DFT results

Within PET-OMat-S (machine-learned potential), Ni2VSi2 in I4/mmm (remark: without LO-TO splitting) is found to have a highest phonon wavenumber at q = 0 (without LO–TO splitting) of 576 cm-1.

Within rMS-RPBEl, AgMgP in P4/nmm is found to have a ΔHf of -0.3 eV atom⁻¹.

PtNiAl2 in Fm-3m was studied in LDA, where its electronic DOS in a window of about ±0.2 eV centered on the Fermi energy equals 0.373 states/eV per atom and its mean magnitude of the group velocity on the Fermi surface equals 8.172 10⁵ m/s.

Ga4In2PAs5 in P3m1 was studied in WC, where its ΔHf equals -0.3 eV atom⁻¹.

SnZn2GeAs4 in I-4 was studied in r²SCAN, where its a-axis lattice constant equals 5.768 Å, its lattice parameter c equals 11.49 Å, its mass per unit volume equals 5.400 g cm⁻³ and its avg. NN distance rNN equals 2.472 Å.

half-Heusler PdYSb (under biaxial strain of -3.6% in the (001) plane) was studied in LDA, where its cell volume per atom equals 22 Å³/atom.

Cd2ZnPd6V3 in Cmmm was studied in SevenNet-0 (machine-learned potential) (remark: doubtful: it relaxed to a cell whose proportions differ from the given one's by over 8%), where its ΔHf equals -0.3 eV atom⁻¹.

Within SevenNet-l3i5 (machine-learned potential), PbSnTl2Br6 in R3 is found to have a G_Hill of 3.84 GPa, a Hill-averaged Young's modulus of 10.12 GPa, an elastic tensor component C11 of 12.49 GPa, an elastic tensor component C12 of 6.54 GPa, an elastic tensor component C13 of 7.79 GPa and an elastic tensor component C33 of 14.23 GPa.

Zn3GeAl in P6_3mc was studied in r²SCAN (remark: doubtful: the k-mesh, or the interpolation on it, may be too coarse), where its electronic DOS in a window of about ±0.2 eV centered on the Fermi energy equals 0.270 states/eV per atom.

Within PBEsol, KCs4H5 in R-3m (remark: without LO-TO splitting) is found to have a highest phonon wavenumber at q = 0 (without LO–TO splitting) of 725 cm-1.

InZnLaSc in F-43m was studied in PBEsol, where its cell volume per atom equals 24 Å³/atom.

SrK2O2 in P-3m1 was studied in PBEsol (remark: doubtful), where its reciprocal of the direction-averaged inverse hole effective mass equals 2.997 m₀.